Simulation summary

Q: What does r2SCAN + spin-orbit coupling give for n-type conduction in YAgSe$_{2}$ [P2$_{1}$2$_{1}$2$_{1}$]?
A: The Seebeck coefficient at 300 K (doping 1e+18 per cm³) is -573 μV/K, the Seebeck coefficient at 300 K (doping 1e+19 per cm³) is -376 μV/K, the Seebeck coefficient at 300 K (doping 1e+20 per cm³) is -186 μV/K and the Seebeck coefficient at 300 K (doping 1e+21 per cm³) is -50 μV/K.

Q: What does r2SCAN + spin-orbit coupling give for positive charge carriers (holes) in Li$_{2}$HfO$_{3}$ [C2/c]?
A: The Seebeck coefficient at 300 K (doping 1e+18 per cm³) is 596 μV/K, the Seebeck coefficient at 300 K (doping 1e+19 per cm³) is 400 μV/K, the Seebeck coefficient at 300 K (doping 1e+20 per cm³) is 223 μV/K and the Seebeck coefficient at 300 K (doping 1e+21 per cm³) is 128 μV/K.

Task: estimate the r2SCAN + spin-orbit coupling result for holes in Ca2PtO4 [Cmmm].
Answer: Seebeck coefficient at 300 K (doping 1e+18 per cm³) 632 μV/K, Seebeck coefficient at 300 K (doping 1e+19 per cm³) 434 μV/K, Seebeck coefficient at 300 K (doping 1e+20 per cm³) 242 μV/K and Seebeck coefficient at 300 K (doping 1e+21 per cm³) 87 μV/K

Q: What does r2SCAN + spin-orbit coupling give for n-type conduction in ScGaO$_{3}$ [R$\bar{3}$]?
A: The Seebeck coefficient at 300 K (doping 1e+18 per cm³) is -776 μV/K, the Seebeck coefficient at 300 K (doping 1e+19 per cm³) is -578 μV/K, the Seebeck coefficient at 300 K (doping 1e+20 per cm³) is -381 μV/K and the Seebeck coefficient at 300 K (doping 1e+21 per cm³) is -191 μV/K.

Q: What does r2SCAN + spin-orbit coupling give for positive charge carriers (holes) in fergusonite TmNbO$_{4}$?
A: The Seebeck coefficient at 300 K (doping 1e+18 per cm³) is 633 μV/K, the Seebeck coefficient at 300 K (doping 1e+19 per cm³) is 436 μV/K, the Seebeck coefficient at 300 K (doping 1e+20 per cm³) is 245 μV/K and the Seebeck coefficient at 300 K (doping 1e+21 per cm³) is 102 μV/K.

Task: estimate the HSE06 + spin-orbit coupling result for positive charge carriers (holes) in ordered AlSb$_{0.75}$As$_{0.25}$ [P$\bar{4}$3m].
Answer: Seebeck coefficient at 300 K (doping 1e+18 per cm³) 440 μV/K, Seebeck coefficient at 300 K (doping 1e+19 per cm³) 247 μV/K, Seebeck coefficient at 300 K (doping 1e+20 per cm³) 94 μV/K and Seebeck coefficient at 300 K (doping 1e+21 per cm³) 31 μV/K

Q: What does r2SCAN + spin-orbit coupling give for n-type conduction in ordered CuAlTe$_{0.5}$Se$_{1.5}$ [C2]?
A: The Seebeck coefficient at 300 K (doping 1e+18 per cm³) is -267 μV/K, the Seebeck coefficient at 300 K (doping 1e+19 per cm³) is -103 μV/K and the Seebeck coefficient at 300 K (doping 1e+20 per cm³) is -29 μV/K.

Q: What does HSE06 + spin-orbit coupling give for electrons in BaInTaO5 [C2/c]?
A: The Seebeck coefficient at 300 K (doping 1e+18 per cm³) is -399 μV/K, the Seebeck coefficient at 300 K (doping 1e+19 per cm³) is -209 μV/K and the Seebeck coefficient at 300 K (doping 1e+20 per cm³) is -67 μV/K.

Q: What does r2SCAN + spin-orbit coupling give for positive charge carriers (holes) in Sb$_{2}$TeSe$_{2}$ [R$\bar{3}$m] (remark: The undoped crystal's own electrons and holes change the coefficient by 10 μV/K or more up to 10¹⁹ per cm³ at 600 K and up to 10¹⁹ at 900 K, and the second set's often at heavier doping and lower temperature too. Those values hang on the gap, and on giving electrons and holes the same relaxation time. r2SCAN usually makes a gap too narrow. HSE06 gives these bands a gap of 0.50 eV)?
A: The Seebeck coefficient at 300 K (doping 1e+18 per cm³) is 450 μV/K, the Seebeck coefficient at 300 K (doping 1e+19 per cm³) is 289 μV/K, the Seebeck coefficient at 300 K (doping 1e+20 per cm³) is 172 μV/K and the Seebeck coefficient at 300 K (doping 1e+21 per cm³) is 40 μV/K.

Task: estimate the HSE06 + spin-orbit coupling result for electrons in CaSc2Te4 [P2/m].
Answer: Seebeck coefficient at 300 K (doping 1e+18 per cm³) -442 μV/K, Seebeck coefficient at 300 K (doping 1e+19 per cm³) -250 μV/K, Seebeck coefficient at 300 K (doping 1e+20 per cm³) -105 μV/K and Seebeck coefficient at 300 K (doping 1e+21 per cm³) -37 μV/K

Q: What does HSE06 + spin-orbit coupling give for n-type conduction in Cu$_{3}$GaAl$_{2}$Se$_{6}$ [C2]?
A: The Seebeck coefficient at 300 K (doping 1e+18 per cm³) is -258 μV/K, the Seebeck coefficient at 300 K (doping 1e+19 per cm³) is -97 μV/K and the Seebeck coefficient at 300 K (doping 1e+20 per cm³) is -24 μV/K.

Task: estimate the HSE06 + spin-orbit coupling result for holes in antiperovskite Mg3AsN [Pm-3m].
Answer: Seebeck coefficient at 300 K (doping 1e+18 per cm³) 455 μV/K, Seebeck coefficient at 300 K (doping 1e+19 per cm³) 261 μV/K, Seebeck coefficient at 300 K (doping 1e+20 per cm³) 102 μV/K and Seebeck coefficient at 300 K (doping 1e+21 per cm³) 41 μV/K